Computed values

## NiPSeS2, sheet
DFT-PBE results
remark: not the ground state; doubtful: the cell and its end members may not have kept one structure
mixing enthalpy ΔH_mix with respect to NiPS₃ and NiPSe₃ in the same 2D structure: 4.746 meV atom⁻¹